First-principles data

formula  symmetry  system  method  remark  result
L12 Pt$_{3}$Fe  -  (111) face, 6.7 Å film  vdW-DF-cx  not the ground state  electronic DOS in a window of about ±0.2 eV centered on the Fermi energy 1.028 states/eV per atom; spin polarization near the Fermi level -31.24 %; largest atomic spin magnetic moment 3.239 μB
ordered Si$_{0.5}$Ge$_{0.5}$  P3m1, no. 156  (11-20) face, 6.0 Å film, hydrogen-capped  PBEsol0  -  ionisation energy 5.50 eV
titanium monoselenide  -  thin (100)-oriented layer, about 10 Å thick, with B for the outermost Se  PBEsol  -  electronic DOS in a window of about ±0.2 eV centered on the Fermi energy 0.730 states/eV per atom; spin polarization near the Fermi level -15.07 %; largest atomic spin magnetic moment 0.228 μB
PbCdSTe  R3m, no. 160  (11-20) face, 6.4 Å film  HSE06@PBE  -  ionisation energy 5.49 eV